Simulation summary

According to ωB97M-V//r2SCAN+rVV10, HfCl4 adsorbed on a full inhibitor layer of (dimethylamino)dimethyl(octyl)silane (bound by SiMe2(nOct)(NMe2) + H* → SiC10H23* + C2H7N; 2.8 per nm²), less one molecule per cell, on OH-terminated amorphous SiO2 (4.1 OH nm⁻²) (surface cell area 1.45 nm²) (remark: not checked against measurements; one patch of a glass that a learned potential made; the reference layer relaxed to a lower form; the slab has a lower form) has an adsorption energy of the intact molecule, negative when bound of -1.07 eV.
According to transition-state theory on r2SCAN+rVV10, the reaction C3H9Si* → CH3* + C2H6Si* at a full inhibitor layer of chlorotrimethylsilane (bound by SiMe3Cl → SiC3H9* + Cl*; 2.0 per nm²) on bare W(110) (1.48 nm² cell) (remark: this method missed its lab check on layers' densities and losses; the products may lie far above their lowest places; with estimated vibrations) has a log10 of the reverse rate constant in s⁻¹ at 250 °C of 11.0.
At the transition-state theory on optB88-vdW//r2SCAN+rVV10 level, (1-ethyl-1,4-cyclohexadiene)(ethylbenzene)ruthenium adsorbed on a full inhibitor layer of pyridine (bound by pyridine → C5H4N* + ½ H2; 4.7 per nm²), less one molecule per cell, on bare (111) face of copper (surface cell area 1.48 nm²) (remark: not checked against measurements; with estimated vibrations) shows an activation energy for molecular desorption from the Arrhenius equation at 250 °C of 1.04 eV, a log10 of the rate constant for non-dissociative desorption in s⁻¹ at 150 °C of 6.6, a log10 of the rate constant for non-dissociative desorption in s⁻¹ at 250 °C of 9.0 and a log10 of the rate constant for non-dissociative desorption in s⁻¹ at 350 °C of 10.6.
At the optB88-vdW//r2SCAN+rVV10 level, the reaction MoCl5 → MoCl4* + Cl* at a full inhibitor layer of 1-octanethiol (bound by OctSH → C8H17S* + ½ H2; 5.6 per nm²), less one molecule per cell, on clean TiN(100) (surface cell area 1.78 nm²) (remark: not checked against measurements; other bonds change too; the inhibitors move aside, over an unknown barrier; the reference layer relaxed to a lower form) shows a reaction energy before product desorption, relative to the separated reactants of -1.49 eV.
At the RPBE//r2SCAN+rVV10 level, the reaction C2H5S* + H2O → C2H6S + OH* at a full inhibitor layer of diethyl sulfide (bound by Et2S → C2H5S* + C2H5*; 2.5 per nm²) on bare (0001) face of ruthenium (surface cell area 1.57 nm²) (remark: r2SCAN+rVV10 missed its lab check on layers' densities and losses; the reference surface relaxed to a lower form) shows an activation barrier from the adsorbed state of 0.97 eV, an ETS relative to the separated reactants of 1.36 eV, a reaction energy before product desorption, relative to the separated reactants of 1.33 eV, an energy of the separated products relative to the separated reactants of 1.38 eV and a desorption energy of the gaseous by-product of 0.05 eV.
According to HSE06-D3(BJ)//r2SCAN+rVV10, the reaction [C4H9S]* + Y(MeCp)3 → MeCp* + [C4H9S]Y(MeCp)2 (Y(MeCp)3 = tris(methylcyclopentadienyl)yttrium) at a full inhibitor layer of butanethiol (bound by BuSH + OH* → C4H9S* + H2O; 3.3 per nm²), less one molecule per cell, on amorphous HfO2 with 6.7 OH per nm² (1.19 nm² cell) (remark: not checked against measurements; one patch of a glass that a learned potential made; the separated products may be too high) has an energy of the separated products relative to the separated reactants of 1.92 eV.
At the transition-state theory on r2SCAN+rVV10 level, the reaction Ru(EtCp)2 → C14H17Ru* + H* (by C-H scission, on the surface's metal atoms; Ru(EtCp)2 = bis(ethylcyclopentadienyl)ruthenium) at a full inhibitor layer of (dimethylamino)trimethylsilane (bound by SiMe3(NMe2) → SiC3H9* + C2H6N*; 1.1 per nm²), less one molecule per cell, on (2×1)-O/Mo(110) with 1/2 ML of O at 3-fold sites (1.82 nm² supercell, gas pressure 10 Pa) (remark: not checked against measurements; with estimated vibrations) shows an Arrhenius activation energy of the reaction from the adsorbed state at 250 °C of 0.66 eV, a log10 of the attempt frequency for reaction from the adsorbed state in s⁻¹ at 250 °C of 13.5, a log10[k(250 °C)/s⁻¹] for the adsorbed precursor state reacting of 7.2, a log10 of the reverse rate constant in s⁻¹ at 250 °C of 5.4 and a log10 of the reactive sticking coefficient at 250 °C of -1.4.
According to transition-state theory on r2SCAN+rVV10, the reaction Ru(EtCp)2 → Ru(EtCp)* + EtCp* (with further changes of bonds, opening one of the surface's Si-Ge bonds; Ru(EtCp)2 = bis(ethylcyclopentadienyl)ruthenium) on Si0.5Ge0.5(100) with OH on each dimer's Si and H on its Ge, on alternate sides of the row (1.22 nm² supercell, gas pressure 10 Pa) (remark: this method missed its lab check on sticking probabilities; a higher saddle may lie on the way; one random arrangement of the alloy; with estimated vibrations) has a log10 of the attempt frequency for reaction from the adsorbed state in s⁻¹ at 250 °C of 12.7 and a log10[k(250 °C)/s⁻¹] for the adsorbed precursor state reacting of -20.6.